Compound, Case, Functional, Remark, Result
a free-standing (001) film of 8 cation layers cut from tetragonal (P42/nmc) HfO2, "indexed on a 3.6 × 3.6 × 5.2 Å cell, with 2 × (O replaced by 2 F) on each face per 25 Å² cell", HSE06 on r2SCAN+rVV10 geometries, "not checked against measurements; the film left that phase as it relaxed, and what it became depends on the search", "surface excess energy per unit area, averaged over the top and bottom surfaces and referenced to the crystal and free HF and H2O at 0 K -1.204 J/m2; energy with respect to the bulk monoclinic (P21/c) phase and isolated HF and H2O molecules at 0 K -84.2 meV per cation; reaction energy ΔE_r of the pristine film with HF, releasing H2O, per O replaced by 2 F (negative if favourable) -2.012 eV; unsigned vacuum potential jump ΔV_vac between opposite faces 0.00 eV"
bare Rh(111) slab, "reaction aniline → NHPh* + H* (by N-H scission), 0.99 nm² cell", r2SCAN+rVV10, r2SCAN+rVV10's magnetism here may be an artefact, QTAIM charge of the reacting Rh atom at the transition state 0.09 e; QTAIM charge of the reacting N atom at the transition state -1.08 e; QTAIM charge of the reacting H atom at the transition state 0.16 e
Σ21 (541)[-111] symmetric tilt grain boundary in fcc Ir, -, PBEsol + Landauer transport, the same calculation in r2SCAN missed its lab check, specific resistance (resistance × area) 0.434 fΩ m²; average reflection probability R 46.9 %; areal Landauer conductance 1.079 ×10¹⁵ S/m²
amorphous InGaZnO4 (cooled at 270 K/ps), "O atom (bonded to 2 In and 2 Zn at 1.97 to 2.19 Å), defect-free, quenched sample 2", HSE06 on r2SCAN geometries, such values missed their lab check; a learned potential made the glass, ¹⁷O quadrupole coupling constant (C_Q) -2.50 MHz